At the BEEF-vdW level, InMn₅Ti₃ (space group Imm2, #44) (remark: doubtful: it includes the strain energy of another functional's geometry) shows a ΔH_mix relative to Ti₈In (I4/mmm) and Mn₈In (I4/mmm) of -148.6 meV atom⁻¹.

According to BEEF-vdW, InMn₇Ti (space group Imm2, #44) (remark: doubtful: it includes the strain energy of another functional's geometry) has a ΔH_mix relative to Ti₈In (I4/mmm) and Mn₈In (I4/mmm) of -86.45 meV atom⁻¹.